DFT results

transition-state theory on rev-vdW-DF2//r²SCAN+rVV10 gives dichlorodimethylsilane adsorbed on methylated amorphous SiO2 with 2.8 Si-CH3/nm² and 1.4 OH/nm² (model of SiOCH) (in-plane cell area 1.45 nm², pressure of the gas 10 Pa) (remark: not checked against measurements; one patch of a glass that a learned potential made; the slab may have a lower form) a log₁₀ of the equilibrium fractional surface coverage of the undissociated molecule at 250 °C, reactions excluded of -7.7.
transition-state theory on r²SCAN+rVV10 predicts that (cyclopentadienyl)trimethoxohafnium adsorbed on a-TiO2 slab with 4.1 surface OH per nm² (in-plane cell area 1.46 nm², pressure of the gas 10 Pa) (remark: not checked against measurements; one patch of a glass that a learned potential made) has a log₁₀ of the equilibrium fractional surface coverage of the undissociated molecule at 250 °C, reactions excluded of 0.0.
transition-state theory on r²SCAN+rVV10 gives HfCl4 adsorbed on a full inhibitor layer of (dimethylamino)trimethylsilane (bound by SiMe3(NMe2) → SiC5H14N* + ½ H2; 2.0 per nm²), less one molecule per cell, on clean Mo(110) surface (in-plane cell area 1.54 nm², pressure of the gas 10 Pa) (remark: not checked against measurements; with estimated vibrations) a log₁₀ of the equilibrium fractional surface coverage of the undissociated molecule at 250 °C, reactions excluded of 0.0.
transition-state theory on optB88-vdW//r²SCAN+rVV10 predicts that AlCl3 adsorbed on a full inhibitor layer of butanethiol (bound by BuSH → C4H9S* + ½ H2; 5.7 per nm²) on clean Ru(0001) surface (in-plane cell area 1.57 nm², pressure of the gas 10 Pa) (remark: not checked against measurements; with estimated vibrations) has a log₁₀ of the equilibrium fractional surface coverage of the undissociated molecule at 250 °C, reactions excluded of -8.2.
transition-state theory on optB88-vdW//r²SCAN+rVV10 predicts that MoCl5 adsorbed on a full inhibitor layer of ethanol (bound by EtOH + OH* → C2H5O* + H2O; 5.4 per nm²) on a-Al2O3 slab with 7.2 surface OH per nm² (in-plane cell area 1.11 nm², pressure of the gas 10 Pa) (remark: not checked against measurements; one patch of a glass that a learned potential made; the slab has a lower form; with estimated vibrations) has a log₁₀ of the equilibrium fractional surface coverage of the undissociated molecule at 400 °C, reactions excluded of -7.6.
transition-state theory on HSE06-D3(BJ)//r²SCAN+rVV10 gives dicarbonyl(methylcyclopentadienyl)(nitrosyl)molybdenum adsorbed on β-Si3N4(0001) with 6.0 OH and 6.0 NH per nm² (1.50 nm² cell, gas at 10 Pa) (remark: not checked against measurements; the slab has a lower form) a log₁₀ of the equilibrium fractional surface coverage of the undissociated molecule at 250 °C, reactions excluded of -6.8.
transition-state theory on optB88-vdW//r²SCAN+rVV10 predicts that HfCl4 adsorbed on a full inhibitor layer of ethanol (bound by EtOH + OH* → C2H5O* + H2O; 5.9 per nm²) on amorphous HfO2 with 6.7 OH per nm² (1.19 nm² cell, gas at 10 Pa) (remark: not checked against measurements; one patch of a glass that a learned potential made; with estimated vibrations) has a log₁₀ of the equilibrium fractional surface coverage of the undissociated molecule at 250 °C, reactions excluded of -6.4.
transition-state theory on rev-vdW-DF2//r²SCAN+rVV10 gives bis(cyclopentadienyl)ruthenium adsorbed on a full inhibitor layer of butylphosphonic acid (bound by BuPO3H2 → PC4H10O3* + ½ H2; 5.4 per nm²), less one molecule per cell, on clean Cu(111) surface (in-plane cell area 1.48 nm², pressure of the gas 10 Pa) (remark: not checked against measurements; the reference layer relaxed to a lower form; with estimated vibrations) a log₁₀ of the equilibrium fractional surface coverage of the undissociated molecule at 250 °C, reactions excluded of -9.2.
transition-state theory on rev-vdW-DF2//r²SCAN+rVV10 predicts that H2 adsorbed on a full inhibitor layer of acetic acid (bound by AcOH + OH* → C2H3O2* + H2O; 3.9 per nm²) on a-Ta2O5 slab with 4.7 surface OH per nm² (in-plane cell area 1.27 nm², pressure of the gas 10 Pa) (remark: r2SCAN+rVV10 missed its lab check on layers' densities and losses; one patch of a glass that a learned potential made; the reference surface relaxed to a lower form; the slab has a lower form) has a log₁₀ of the equilibrium fractional surface coverage of the undissociated molecule at 250 °C, reactions excluded of -7.7.
transition-state theory on rev-vdW-DF2//r²SCAN+rVV10 gives tetrakis(dimethylamido)molybdenum adsorbed on H-capped silicon (100)-(2×1) surface, one H on each atom of the dimers (in-plane cell area 1.18 nm², pressure of the gas 10 Pa) (remark: not checked against measurements; an electron probably moves on adsorption) a log₁₀ of the equilibrium fractional surface coverage of the undissociated molecule at 250 °C, reactions excluded of -8.4.
transition-state theory on optB88-vdW//r²SCAN+rVV10 gives CF3C2H4SH adsorbed on TiN (100), bare (in-plane cell area 1.16 nm², pressure of the gas 10 Pa) (remark: not checked against measurements) a log₁₀ of the equilibrium fractional surface coverage of the undissociated molecule at 250 °C, reactions excluded of -5.1.
transition-state theory on r²SCAN+rVV10 gives H2O adsorbed on a full inhibitor layer of hexafluoroacetylacetone (enol) (bound by Hhfac → C5HO2F6* + ½ H2; 2.0 per nm²) on bare W(110) (1.48 nm² cell, gas at 10 Pa) (remark: this method missed its lab check on layers' densities and losses) a log₁₀ of the equilibrium fractional surface coverage of the undissociated molecule at 250 °C, reactions excluded of -1.6.
transition-state theory on r²SCAN+rVV10 gives MoCl5 adsorbed on a full inhibitor layer of (dimethylamino)trimethylsilane (bound by SiMe3(NMe2) + H* → SiC3H9* + C2H7N; 3.0 per nm²) on m-ZrO2(-111) hydroxylated with 4.5 bridging OH nm⁻² (in-plane cell area 1.33 nm², pressure of the gas 10 Pa) (remark: not checked against measurements; with estimated vibrations) a log₁₀ of the equilibrium fractional surface coverage of the undissociated molecule at 400 °C, reactions excluded of -10.4.
transition-state theory on optB88-vdW//r²SCAN+rVV10 predicts that HfCl4 adsorbed on a full inhibitor layer of butanethiol (bound by BuSH → C4H9S* + ½ H2; 5.4 per nm²), less one molecule per cell, on clean Pt(111) surface (in-plane cell area 1.67 nm², pressure of the gas 10 Pa) (remark: not checked against measurements; with estimated vibrations) has a log₁₀ of the equilibrium fractional surface coverage of the undissociated molecule at 250 °C, reactions excluded of -8.2.
transition-state theory on rev-vdW-DF2//r²SCAN+rVV10 predicts that MoCl5 adsorbed on a full inhibitor layer of butylphosphonic acid (bound by BuPO3H2 → PC4H10O3* + H*; 3.8 per nm²), less one molecule per cell, on bare TiSi2(001) in the C54 phase (in-plane cell area 1.57 nm², pressure of the gas 10 Pa) (remark: not checked against measurements; the adsorbed precursor is ionized, so this holds only at about one per cell; the slab has a lower form; with estimated vibrations) has a log₁₀ of the equilibrium fractional surface coverage of the undissociated molecule at 400 °C, reactions excluded of -1.0.